underdense amorphous InGaZnO$_{4}$ of density 4.75 g/cm³, Zn atom (bonded to 4 O; 3.61 Å from the defect) at an O vacancy holding one H (charge -1; as H on metal; the missing O was bonded to 2 In and 1 Ga; nearest metals Ga at 1.7 Å, In at 1.9 Å, Ga at 3.3 Å, Zn at 3.6 Å and In at 3.7 Å)
functional: DFT-r2SCAN
remark: not checked against measurements; a learned potential made the glass; it may ionize in a larger cell; metals trap two of the electrons, and in HSE06 such forms are almost never as stable as charge +1; without the cell's charged background, about 0.2 eV higher per unit of positive charge; with the core hole its sign may differ
initial-state Zn 1s binding-energy shift (relative to its element's mean in the defect-free film): 0.14 eV
initial-state Zn 1s binding-energy shift (relative to the same atom without the defect): -0.26 eV

isolated neutral O–Rh diatomic system, in the lowest electronic state located
functional: scalar-relativistic r²SCAN
highest occupied orbital energy (1 Å apart): -4.05 eV
highest occupied orbital energy (1.1 Å apart): -4.15 eV
highest occupied orbital energy (1.2 Å apart): -4.48 eV
highest occupied orbital energy (1.3 Å apart): -4.92 eV
highest occupied orbital energy (1.4 Å apart): -5.36 eV
highest occupied orbital energy (1.5 Å apart): -5.52 eV

gaseous YCl2(SH)⁻, doublet, anion of: dichloro(sulfanyl)yttrium
functional: ωB97X-D3(BJ)
zero-point energy: 0.272 eV
lowest harmonic wavenumber: 53 cm-1
highest harmonic wavenumber: 2720 cm-1

a-InGaZnO (In:Ga:Zn = 3:1:2), O atom (neighbours Ga at 1.88 Å (which has 4 O), Zn at 1.94 Å (4 O), Ga at 2.07 Å (5 O)), melt-quench model no. 4, without defects, 1 eV smearing, energy calibration from the experimental ZnO peak position
functional: r²SCAN with half a core hole
remark: such values missed their lab check; a learned potential made the glass
onset of the O K-edge absorption (where the cross-section reaches 0.25 Mb): 532.15 eV
centroid of the O K-edge absorption (over 528 to 548 eV): 538.86 eV
peak energy of the O K-edge absorption (1st of 3 peaks): 534.9 eV
peak energy of the O K-edge absorption (2nd of 3 peaks): 538.5 eV
peak energy of the O K-edge absorption (3rd of 3 peaks): 545.8 eV

the aqueous cleavage of the Si-O bond of Si(OH)3-OGa(OH)2(H2O) (a cluster model of a silicate of Ga) by HF with H3O⁺, 3 further explicit waters, etchant at 1 mol/L, its parts already together, associative path
functional: PBE0-D3(BJ)/SMD//B3LYP-D4
remark: this method missed its lab check; the change with temperature is unreliable; the metal has fewer neighbors than in many solids, so may react far more easily than its film; the metal may hold too few waters; forms with a further bridge, which can be much lower, were left out
log10 of the Eyring rate per bond in s⁻¹ (80 °C, 1 mol/L of preassociated etchant): 3.9

3C-SiC (space group F-43m), Pb on Si's site, neutral
functional: DFT-PBEsol
remark: from a small supercell, whose images affect the defect strongly
on-site force constant of Pb (in any direction): 22.3 eV/Å²

the gas-phase dissociation SF3Br⁻ → SF2Br + F⁻
functional: ωB97M-V//ωB97X-D3(BJ)
remark: not checked against measurements
dissociation energy at 0 K: 2.90 eV

free-standing ZrO$_{2}$ slab (parent phase: polar orthorhombic Pca21, orientation: (001), cation layers: 6), polar c axis, 27 Å² surface cell with 1 H$_{2}$O adsorbed per face and 1 H⁺ moved from the P+ face to the P− face
functional: r²SCAN+rVV10
remark: not checked against measurements
surface stress along the cell's 5.06 Å edge (positive if tensile): 0.91 N/m
surface stress perpendicular to the cell's 5.06 Å edge (positive if tensile): -0.20 N/m
magnitude of the shear surface stress along the cell's 5.06 Å edge: 2.09 N/m

adsorbed HfI$_{4}$ on the hydroxylated (-111) surface of monoclinic HfO$_{2}$, with 2.3 terminal and 2.3 bridging OH groups per nm², coverage 0.76 per nm², reacted: split into HfI3 (on Hf and O) and I (on Hf), 1 Hf-I bond opened
functional: r²SCAN+rVV10
remark: not checked against measurements; other products may be lower
reactive adsorption energy from the gas (negative if exothermic): -3.35 eV

2H-molybdenum ditelluride, tantalum-for-molybdenum substitution (TaMo)
functional: r²SCAN+rVV10 with HSE06 band edges + a hydrogenic model with r²SCAN's band mass
remark: spin-orbit coupling matters here, and is left out; less sure for a partly filled d or f shell; this method missed its lab check
transition level above valence band (0/-1): 0.08 eV
transition level below conduction band (0/-1): 1.11 eV

transition state 3 in the aqueous-phase Si–O scission of the SiO$_{2}$ model cluster SiF$_{3}$-OSi(OH)$_{3}$ by NH$_{3}$, 3 further explicit waters, etchant at 1 mol/L, associative path; at this point: 2 H transfers
functional: ωB97M-V/SMD//B3LYP-D4
Si-O Wiberg bond order (bond to the leaving group): 0.58
intrinsic atomic orbital charge on the central Si: 1.92 e
intrinsic atomic orbital charge on the leaving O: -1.03 e

gas-phase dissociative ionization e⁻ + BMe(PH3) → B(PH3)⁺ + CH3 + 2 e⁻
functional: r²SCAN-D4//ωB97X-D3(BJ)
remark: not checked against measurements; a ground state's spin is unsure
thermochemical threshold energy at 0 K: 10.99 eV

silicon-I, molybdenum on a lattice site (MoSi), charge 0, spin 1, about Td symmetry, nucleus: Si with 3 Si at 2.35 Å and 1 Mo at 2.45 Å, 2.45 Å from the atom with the most spin, mean of 4 alike
functional: PBEsol on HSE06 geometries
net spin on the atom (in its Voronoi cell): 0.027 electrons

vacancy-compensated Sc-doped Pca2₁ Hf$_{0.5}$Zr$_{0.5}$O$_{2}$, Sc on 6.25% of cation sites and vacancies on 1.56% of O sites, ε$_{xx}$ = ε$_{yy}$ = 0% referred to the polar phase's (111) plane, this phase's own lowest-energy orientation, one SQS realization, Hf$_{15}$Zr$_{15}$Sc$_{2}$O$_{63}$
functional: r²SCAN+rVV10
remark: not checked against measurements
energy relative to the polar Pca21 film: -0.1 meV per formula unit

low quartz (silicon dioxide), rhenium-for-silicon substitution (ReSi), net spin moment: 4 μB for charge -1, 3 μB for charge -2, metastable defect configuration for charge -2
functional: DFT-HSE06
remark: the spin is unsure
mass-weighted displacement ΔQ between the charge states (-1/-2): 10.80 amu^½ Å
largest displacement of an atom between the charge states (-1/-2): 0.86 Å

polar-oriented GaN with Si$_{3}$N$_{4}$ overlayers, N atom (bonded to 3 Si at 1.64 to 1.80 Å; 2.9 Å from the defect's centre; 4.3 Å into the amorphous Si3N4 from the interface at the Ga face (0001) of GaN) at an N vacancy (charge +1; 5.1 Å into the amorphous Si3N4 from the interface at the Ga face (0001) of GaN) in a stack
functional: HSE06 ΔSCF
remark: atoms' shifts narrowly missed their lab check; one small model of the interface; includes a wider rearrangement of the stack; atoms move off their sites; not converged with the cell's size
core-level N 1s binding-energy shift (relative to the same atom without the defect): 0.76 eV

gaseous IrCl(NH2), name: amidochloroiridium
functional: ωB97M-V//ωB97X-D3(BJ)
remark: a ground state's spin is unsure
Ir 5d share of the orbital emptied by vertical ionization: 53 %
Ir 6s share of the orbital emptied by vertical ionization: 36 %
N 2p share of the orbital emptied by vertical ionization: 5 %
Cl 3p share of the orbital emptied by vertical ionization: 5 %
root-mean-square radius of the orbital emptied by vertical ionization: 1.4 Å

bare Ta(110) surface, ordered monolayer of the thiol C6H6S (R-SH → RS* + ½ H2, R = phenyl), 3.72 molecules/nm², 2 per cell
functional: rev-vdW-DF2
remark: a packing with broken molecules is lower, so the layer may not last
mean number of bonds to the surface: 6.5 per molecule
mean bond length from the molecule's C to the surface's Ta: 2.45 Å
mean bond length from the molecule's S to the surface's Ta: 2.65 Å

gas-phase reaction GaMe3 + H2S → GaMe2(SH) + CH4
functional: transition-state theory on r²SCAN-D4//PBE0-D3(BJ)
remark: not checked against measurements; the barrier from the reactants' complex may be much higher
log10 of the rate per molecule in s⁻¹ under 100 Pa of the co-reactant (200 °C): -0.3
log10 of the rate per molecule in s⁻¹ under 100 Pa of the co-reactant (300 °C): 0.3
log10 of the rate per molecule in s⁻¹ under 100 Pa of the co-reactant (400 °C): 0.7

β-Si3N4(0001) with 6.0 NH2 and 6.0 NH per nm², band of the wag of NH2 bonded to N (mixed with the N-N stretch of NH2 bonded to N; one mode per cell) at the reacting site after the step N-MoF5* + N2H4 → N-MoF4(NHNH2)* + HF (earlier: MoF6 binds at N-H and loses F as HF; one surface proton had also moved), 1.5 nm² cell
functional: r²SCAN+rVV10
remark: the product may have lower forms
share of the named motion in the band: 50 %

bare AlN(10-10) slab, etch step HCl(g) → Cl (on 1 Al) + H (on 1 N) (HCl splitting its H-Cl bond, starting over Al and N), 0.93 nm² surface cell
functional: r²SCAN+rVV10
highest occupied level of the slab (before the step, relative to vacuum): -5.85 eV
lowest unoccupied level of the slab (before the step, relative to vacuum): -2.73 eV
change in the cell's outward dipole (with the products adsorbed, from the surface before the step): -0.26 e Å

Al adatom on freestanding pristine h-BN monolayer, biaxially stretched by 2%, saddle-point geometry for through-sheet diffusion
functional: r²SCAN+rVV10
deformation energy of the sheet: 10.72 eV

6-cation-layer rutile (P42/mnm) SnO$_{2}$(100) slab in vacuum, 2×1 surface supercell (30 Å²), each surface carrying 2 substitutional NH on O sites
functional: LDA on r²SCAN+rVV10 geometries
remark: not checked against measurements
surface energy (mean of both faces, relative to the crystal and free NH3 and H2O at 0 K): 1.77 J/m²
energy relative to the bulk rutile (P42/mnm) phase and free NH3 and H2O at 0 K: 558.4 meV per cation
energy change from the bare film (per O replaced by NH, taking up NH3 and giving off H2O, negative if favorable): 0.217 eV

w-AlN:Sc with Sc at 25% of cation sites, (0001) film, equibiaxial strain 0%, one SQS realization (Al$_{36}$Sc$_{12}$N$_{48}$), lowest unconstrained path found for polarization switching in 48 f.u.
functional: HSE06 on r²SCAN+rVV10 geometries
calculated band gap (at the transition state): 4.18 eV